rev-vdW-DF2 predicts that the reaction Al(C2H5)2* + ScI3* → Al(C2H5)2I* + ScI2* on Al/Sc-terminated Al3Sc(111) (remark: a lower path, on which other bonds change too, may exist) has a Sc-I distance in the transition state (breaking bond) of 4.79 Å, a Al-I distance in the transition state (forming bond) of 2.89 Å, a magnitude of the transition state's imaginary frequency (rigid slab) of 30 cm-1, a net Bader charge on the adsorbate in the transition state of -0.55 e and a zero-point correction to the forward barrier of -0.02 eV.